Computed values

| Compound | Space group | Functional | Position of the ³T_2(³F) band of Ni²⁺ [eV] | E(³T_1(F)) of Ni²⁺ [eV] | Ni²⁺ ³T_1(P) band position [eV] |
|---|---|---|---|---|---|
| Zn₁₀Ti₁₉O₄₈ (zinc titanium oxide) | #5 | NEVPT2 | 1.21 | 2.03 | 3.61 |
| Mg₂ZnO₃ (magnesium zinc oxide) | #164 | NEVPT2 | 1.14 | 1.91 | 3.46 |